- Al1 As2 In2 P1 (Cm, monoclinic): DFT (LDA) volume 25 Å³ per atom